Cs3TlMo2S6O24 (P-3) by r²SCAN+U → atomic volume 16.1 Å³/atom
ordered ZrNbSi2SbSe0.75S0.25 (P4mm) by r2SCAN → atomic volume 18.3 Å³/atom
half-Heusler SnInLi (F-43m), (210) surface by r2SCAN → surface energy σ 0.62 J m-2
ZnAl2Te4 (Pnma) by HSE06+D3 → magnetization M 0.00 Bohr magnetons per atom